crystal; symmetry; method; heat of formation [eV/atom]
tetragonal ReAlSn; I4mm; SevenNet-0 (machine-learned potential); 0.06
In3Al3PSb5; P3m1; LDA; -0.13